Compound & System & Theory & Remark & Hf 4f7/2 binding energy shift relative to the substrate peak [eV] \\
\hline
hydroxyl-covered monoclinic HfO$_2$(-111) with OH densities of 2.3 nm⁻² (terminal) and 2.3 nm⁻² (bridging) & surface Hf atom (bonded to 7 O; 1.8 Å below the adsorbate-free surface's top heavy atom) beside intact adsorbed TaF5, coverage 0.76 per nm² & HSE06 ΔSCF on r2SCAN+rVV10 geometries & its lab check passed, but had no case like this; partly dissociated, with a bond stretched by over 18%; a bond of the surface opens; less sure for a transition metal in a compound & 0.01 \\